Computed values

Measurements on YNbO4 (C2/c) find an optical gap of 4.4 eV (luminescence excitation spectrum).
Q: What does r2SCAN meta-GGA give for fergusonite YNbO4 (space group C2/c)?
A: The calculated largest energy gap near the Fermi level is 4.129 eV and the calculated HOMO-LUMO gap is 4.129 eV.

Q: What does DFT (PBEsol) give for orthorhombic Ni2Pt2Al3Si5 (space group Fmm2)?
A: The formation energy per atom is -0.6 eV atom⁻¹.

Q: What does r2SCAN meta-GGA give for the (11-20) surface plane of rhombohedral CsTlO2 (space group R-3m) (slab thickness = 3.5 Å)?
A: The surface energy γ is 0.2 J m⁻².

Q: What does rMS-RPBEl give for the V_{Ti}[0] defect (site 2 of 2) in triclinic Zr4Ti3N7 (space group P-1) (28-atom supercell)?
A: The density of electronic states g(E) within roughly 0.4 eV on either side of the Fermi level is 0.305 states/eV per atom.

Q: What does r2SCAN+D3(BJ)-ATM give for orthorhombic MgRhSi2 (space group Cmcm)?
A: The formation energy per atom is -0.5 eV atom⁻¹.

Task: estimate the rev-vdW-DF2 result for the Cl_{S} defect (site 2 of 2) in triclinic Y6SbP2S3 (space group P-1) (1-in-9 replacement).
Answer: density of electronic states g(E) within roughly 0.4 eV on either side of the Fermi level 0.338 states/eV per atom

Q: What does r2SCAN+SOC give for the V_{Zr}[0] defect (11-fold site) in trigonal Zr6PdTe2 (space group P31m) (27-atom cell, chemical potentials of the pure elements) (remark: doubtful: it includes the strain energy of another functional's geometry)?
A: The energy of formation is 1.8 eV.

Task: estimate the DFT (PBEsol) result for orthorhombic Hf2ZrRhAu2Al3 (space group Amm2).
Answer: formation energy per atom -0.7 eV atom⁻¹

Q: What does HSE06 hybrid DFT give for the V_{Zn}[0] defect (5-fold site) in tetragonal Ca2Zn3Ga4Sn (space group P-4m2) (30-atom cell, chemical potentials of the pure elements) (remark: doubtful: it includes the strain energy of another functional's geometry)?
A: The energy of formation is 0.9 eV.

Q: What does HSE06 hybrid DFT give for the As_{N} defect in cubic Ca3ZnN (space group Pm-3m) (1-in-8 replacement)?
A: The density of electronic states g(E) within roughly 0.4 eV on either side of the Fermi level is 0.442 states/eV per atom.

Task: estimate the N12 result for tetragonal ZrNi5Al4 (space group P4/mmm) (remark: doubtful: it includes the strain energy of another functional's geometry).
Answer: formation energy per atom -0.6 eV atom⁻¹

Q: What does r2SCAN meta-GGA give for an ultrathin sheet of HfZrS2Se2 (remark: doubtful)?
A: The conduction band minimum below the vacuum level is 5.0 eV.

Q: What does HSE06 hybrid DFT give for the Zn_{Ga} defect in monoclinic In2GaP3 (space group P2_1) (1-in-4 replacement) (remark: doubtful: it includes the strain energy of another functional's geometry)?
A: The energy of substitution is 1.3 eV.

Q: What does r2SCAN meta-GGA give for monoclinic Zn2ZrF8 (space group C2/m)?
A: The V/N is 13 Å³/atom.

Q: What does DFT (PBEsol) give for the (100) surface plane of tetragonal CdHg4Se2Te3 (space group I-4m2) (slab thickness = 4.5 Å)?
A: The VBM depth below vacuum is 5.2 eV.

Task: estimate the r2SCAN meta-GGA result for the Zn_{Al} defect in orthorhombic Ti4Al3 (space group Cmmm) (1-in-12 replacement).
Answer: energy of substitution 0.3 eV

Q: What does HSE06 hybrid DFT give for monoclinic Cs2LiAgTiTe4 (space group P2) (remark: doubtful: it includes the strain energy of another functional's geometry)?
A: The energy of mixing ΔE_mix (reference states: Cs2Li2TiTe4 and Cs2Ag2TiTe4, both in space group C222) is 0.367 meV per atom.

Q: What does HSE12s give for a thin film exposing the (11-20) face of HgBiAs (thickness: approx. 8 Å)?
A: The calculated bandgap energy is 0.8 eV.

Q: What does AM05 give for orthorhombic Cd4Hg2S3Se3 (space group Pmm2)?
A: The calculated largest energy gap near the Fermi level is 0.206 eV and the calculated HOMO-LUMO gap is 0.206 eV.

Q: What does DFT (PBEsol) give for the Hf_{Ta} defect (14-fold site) in orthorhombic Ta5Al3 (space group Fmmm) (1-in-20 replacement)?
A: The energy of substitution is 0.2 eV.

Q: What does PET-OMat-S (machine-learned potential) give for a neutral Ta-on-Zr antisite in ZrTaNb4N6 (space group P3m1) (48-atom cell, from the pure elements)?
A: The energy of formation is 1.3 eV.

Q: What does MVS give for the V_{La}[0] defect (13-fold site) in tetragonal La4Ni3Sb8 (space group P-4m2) (30-atom supercell)?
A: The density of electronic states g(E) within roughly 0.4 eV on either side of the Fermi level is 0.555 states/eV per atom.

Task: estimate the PBEsol+DMFT result for the In_{Zn} defect in cubic NiZnAs (space group F-43m) (1-in-8 replacement).
Answer: largest long-lived d-shell local moment in the paramagnetic state 0.040 μB and maximum instantaneous local moment of a d shell 0.947 μB

Task: estimate the r2SCAN meta-GGA result for the Zn_{Si} defect in D88 Zr5Si3 (1-in-12 replacement).
Answer: lattice constant a 7.999 angstrom, c-axis length 5.592 angstrom, ⟨d⟩ from the doped site to its 11 NNs 2.951 angstrom and ΔV_atom/V_atom 0.425 %